Computed values

## Cu₄Zn₂Si₂Se₅S₃ in P1, +6.75% shear deformation between [001] and [100]
DFT (PBEsol) results
strain energy: 7.643 meV per atom
stress in shear: 1.850 GPa

## MoNi₆In in P4/mmm
DFT (PBEsol) results
lowest zone-centre optic mode frequency (negative when imaginary): 117.4 cm⁻¹
ρ_ph(300 K) in the ab plane: 39.68 μΩ·cm
phonon resistivity ρ_ph parallel to c at T = 300 K: 51.17 μΩ·cm
electron-phonon coupling constant λ: 0.295
electronic mean free path at T = 300 K: 4.169 nm

## Cu₂ZrP₂ in P-3m1, [0001] axis strained uniaxially by +3%
DFT (r2SCAN) results
density of states within about 0.2 eV of the Fermi energy: 0.143 states/eV per atom
strain energy: 8.323 meV per atom
uniaxial stress (tension positive): 5.666 GPa

## Rb₂ZrClI₃Br₂ in Cm
hybrid DFT (HSE06) results
enthalpy of formation: -1.70 eV/atom

## Cr₂SiMoC₄ in P3m1, keeping the Ti₂SiMoC₄ lattice
BLYP results
magnetic moment per atom: 0.52 μ_B/atom

## Zn₇SeS₅Te in Cm
PBEsol+D3(BJ) results
remark: doubtful: it includes the strain energy of another functional's geometry
enthalpy of formation: -0.72 eV/atom

## SrTe (strontium monotelluride) in P6₃/mmc, at 4.5 GPa
DFT-LDA results
lowest zone-centre optic mode frequency (negative when imaginary): 97.46 cm⁻¹

## HfAu₄ in I4/m
DFT (PBEsol) results
remark: without LO-TO splitting
highest-frequency Γ mode without LO–TO splitting: 141 cm⁻¹

## TiCu₂Al in Fm-3m, -1% (110) biaxial strain
DFT (r2SCAN) results
lowest zone-centre optic mode frequency (negative when imaginary): 142.1 cm⁻¹

## In4NAs3 in P3m1, at 1.5 GPa
AM05 results
atomic volume: 24.4 Å³/atom

## Ba4N2HCl in R-3m, on the lattice of Sr4N2HCl
DFT (r2SCAN) results
remark: doubtful
mean clamped-ion dielectric constant: 6.032
direction-averaged n(0): 2.456

## C6Br4O6Ru2 in C2/m, at 1 GPa
r2SCAN+D3(BJ) results
lattice constant a: 10.32 angstrom
lattice constant b: 7.243 angstrom
length of lattice vector c: 9.099 angstrom
density ρ: 3.525 g/cc
average distance from each atom to its closest neighbor: 1.537 angstrom
minimum distance from Ru to its nearest neighbors: 1.875 angstrom

## RbLa₂TlSe₄ in P-6m2
DFT (PBEsol) results
atomic volume: 31.9 Å³/atom

## In₂SnS in R-3m
HSE03 results
remark: without LO-TO splitting
highest-frequency Γ mode without LO–TO splitting: 126 cm⁻¹

## La₂ZnIn₃ in Cm
DFT (PBEsol) results
density of states within about 0.2 eV of the Fermi energy: 0.770 states/eV per atom
G_VRH: 37.71 GPa
E_Hill: 93.42 GPa
Drude plasma energy ħω_p averaged over directions: 2.630 eV
directionally averaged resistivity–mean free path product: 19.87 10⁻¹⁶ Ω m²
Poisson's ratio ν_H in the Hill approximation: 0.239

## SnSiO₃ in R-3, keeping the ZnSiO₃ lattice
hybrid DFT (HSE06) results
remark: doubtful: a control may not isolate what it is meant to, or may not be quite as described
calculated energy gap: 1.39 eV